First-principles data

Mg3CrO6 in R3
functional: MACE-MPA-0 (machine-learned potential)
cell volume per atom: 10.4 Å^3/atom